Within DFT (PBEsol), a neutral Cu-on-In antisite in CuInTe2 in R3m (28-atom cell) is found to have a density of states N(E) averaged over approximately E_F ± 0.4 eV of 0.261 states/eV per atom.
Within DFT (r2SCAN), a neutral In antisite on the Ag site (In_Ag) (site 1 of 3) in Sr-Ag-In-Al compound Sr2Ag4In3Al in P-4m2, tetragonal (30-atom cell) is found to have a density of states N(E) averaged over approximately E_F ± 0.4 eV of 0.451 states/eV per atom.
the Mn-Fe-Co compound Mn5FeCo6 in Cmmm, orthorhombic was studied in DFT (r2SCAN), where its density of states N(E) averaged over approximately E_F ± 0.4 eV equals 0.733 states/eV per atom, its spin polarization around the Fermi energy equals 60.09 % and its max. atomic spin moment m_s equals 3.125 μB.
WAlO4 in Cmmm was studied in N12 (remark: doubtful: the cell's symmetry or starting geometry may have kept it from a lower structure), where its density of states N(E) averaged over approximately E_F ± 0.4 eV equals 0.203 states/eV per atom.
Within r²SCAN+D3(BJ)-ATM, Ru substituting for In (site 3 of 3) in Pt3In2 in P63/mmc (1 in 16) is found to have a density of states N(E) averaged over approximately E_F ± 0.4 eV of 0.274 states/eV per atom, a spin polarization around the Fermi energy of -8.25 %, a net magnetic moment of the simulation cell (spin only) of 3.571 μB and a max. atomic spin moment m_s of 2.448 μB.
the Nb-W-Mo compound NbW2Mo3 in Cmmm, orthorhombic was studied in TM, where its density of states N(E) averaged over approximately E_F ± 0.4 eV equals 0.474 states/eV per atom.
The (010) surface of TiIr in Cmcm (8.2 Å film) was studied in r²SCAN+SOC (remark: doubtful: the cells may differ in a second way, such as a distortion that only some of them made, so their differences needn't come from the stated change), where its density of states N(E) averaged over approximately E_F ± 0.4 eV equals 0.906 states/eV per atom.
The neutral Sn vacancy (V_Sn) in Y-Ag-Sn compound Y2AgSn in P4/mmm, tetragonal (32-atom cell) was studied in WC, where its density of states N(E) averaged over approximately E_F ± 0.4 eV equals 0.881 states/eV per atom.
A neutral Cu vacancy (site 4 of 11) in Cu11Sb3 in Pm (28-atom cell) was studied in DFT (r2SCAN), where its density of states N(E) averaged over approximately E_F ± 0.4 eV equals 0.259 states/eV per atom.
Within LAK, TaPd3 in P63/mmc is found to have a density of states N(E) averaged over approximately E_F ± 0.4 eV of 0.447 states/eV per atom.
Within hybrid DFT (HSE06), potassium copper sulfide (KCu4S3) in P4/mmm, tetragonal is found to have a density of states N(E) averaged over approximately E_F ± 0.4 eV of 0.356 states/eV per atom.
A neutral P antisite on the Cu site (P_Cu) (site 2 of 2) in yttrium copper phosphide (Y2Cu2P3) in P-1, triclinic (28-atom cell) was studied in r²SCAN+SOC (remark: doubtful: the average over energy may be far from the value at the Fermi level itself, and can even change the other way), where its density of states N(E) averaged over approximately E_F ± 0.4 eV equals 0.198 states/eV per atom.
ordered Zr0.5Ti0.5Se2 in P2/m, monoclinic was studied in rev-vdW-DF2, where its density of states N(E) averaged over approximately E_F ± 0.4 eV equals 0.277 states/eV per atom.
Within hybrid DFT (HSE06), Si-site Be (Be_Si) in Fe5B2Si in I4/mcm, tetragonal (1 in 4) is found to have a density of states N(E) averaged over approximately E_F ± 0.4 eV of 0.253 states/eV per atom, a spin polarization around the Fermi energy of -25.92 %, a net magnetic moment of the simulation cell (spin only) of 51.3 μB and a max. atomic spin moment m_s of 2.874 μB.
Cu-site Au (Au_Cu) in Ni-Cu-Zn compound Ni4Cu4Zn in I4/mmm, tetragonal (1 in 12) was studied in hybrid DFT (HSE06), where its density of states N(E) averaged over approximately E_F ± 0.4 eV equals 0.504 states/eV per atom.
Fe3GaSi2 in P6/mmm was studied in DFT-LDA, where its density of states N(E) averaged over approximately E_F ± 0.4 eV equals 0.666 states/eV per atom, its spin polarization around the Fermi energy equals -50.39 % and its max. atomic spin moment m_s equals 1.382 μB.
Ta-site Zr (Zr_Ta) in Ta-V-W-Mo compound TaVW4Mo2 in P-4m2, tetragonal (1 in 4) was studied in DFT (r2SCAN), where its density of states N(E) averaged over approximately E_F ± 0.4 eV equals 0.462 states/eV per atom.
A neutral Pd antisite on the Au site (Pd_Au) in Pd-Au-Zn compound Pd9Au2Zn in P4/mmm, tetragonal (24-atom cell) was studied in DFT (PBEsol), where its density of states N(E) averaged over approximately E_F ± 0.4 eV equals 1.188 states/eV per atom.
Within DFT (r2SCAN), MoCS in Cmc21 is found to have a density of states N(E) averaged over approximately E_F ± 0.4 eV of 0.208 states/eV per atom.
A neutral Y antisite on the In site (Y_In) in Y3PdAuAgIn3 in P3, trigonal (27-atom cell) was studied in DFT (r2SCAN), where its density of states N(E) averaged over approximately E_F ± 0.4 eV equals 0.467 states/eV per atom.
Within hybrid DFT (HSE06), strontium iridium platinum germanide (Sr2IrPt3Ge4) in C222, orthorhombic is found to have a density of states N(E) averaged over approximately E_F ± 0.4 eV of 0.321 states/eV per atom.
Zn-site Hg (Hg_Zn) in Sc-Pt-Zn compound ScPt6Zn in P4/mmm, tetragonal (1 in 4) was studied in DFT-LDA, where its density of states N(E) averaged over approximately E_F ± 0.4 eV equals 0.711 states/eV per atom.
the Hf-Zr-Ag compound HfZrAg in I4mm, tetragonal was studied in DFT (PBEsol), where its density of states N(E) averaged over approximately E_F ± 0.4 eV equals 0.616 states/eV per atom.
Hf3PTe3 in P2_1/m, monoclinic was studied in MVS, where its density of states N(E) averaged over approximately E_F ± 0.4 eV equals 0.322 states/eV per atom.
Si-site Sn (Sn_Si) in Ag2GeSiTe4 in Fmm2, orthorhombic (25% Sn) was studied in optPBE-vdW, where its density of states N(E) averaged over approximately E_F ± 0.4 eV equals 0.285 states/eV per atom.
Within DFT (PBEsol), the neutral vanadium vacancy (Vac_V) (site 2 of 4) in Hf-Nb-V compound Hf3NbV8 in Cm, monoclinic (36-atom cell) (remark: doubtful: it relaxed to a cell whose proportions differ from the given one's by over 8%) is found to have a density of states N(E) averaged over approximately E_F ± 0.4 eV of 1.465 states/eV per atom.
Within DFT-LDA, a neutral In antisite on the Au site (In_Au) in Au-Cu-In compound AuCu2In in I-4m2, tetragonal (36-atom cell) is found to have a density of states N(E) averaged over approximately E_F ± 0.4 eV of 0.256 states/eV per atom.
Within BEEF-vdW, scandium indium sulfide (ScIn2S4) in Imma, orthorhombic is found to have a density of states N(E) averaged over approximately E_F ± 0.4 eV of 0.420 states/eV per atom.
Within hybrid DFT (HSE06), the neutral Ti vacancy (V_Ti) (site 2 of 3) in titanium telluride (Ti5Te) in Cmmm, orthorhombic (36-atom cell) is found to have a density of states N(E) averaged over approximately E_F ± 0.4 eV of 0.803 states/eV per atom.
Within DFT (PBEsol), a neutral Pd antisite on the Sc site (Pd_Sc) in Sc-Pd-Zn compound ScPdZn4 in F-43m, cubic (24-atom cell) (remark: doubtful) is found to have a density of states N(E) averaged over approximately E_F ± 0.4 eV of 0.436 states/eV per atom.
Within hybrid DFT (HSE06), Mo-site Re (Re_Mo) in niobium molybdenum germanide (NbMoGe4) in C2/m, monoclinic (1 in 6) is found to have a density of states N(E) averaged over approximately E_F ± 0.4 eV of 0.255 states/eV per atom.
Sn-site Ga (Ga_Sn) (site 2 of 4) in Sn4GeSi7 in P1, triclinic (1 in 12) was studied in DFT (PBEsol), where its density of states N(E) averaged over approximately E_F ± 0.4 eV equals 0.082 states/eV per atom.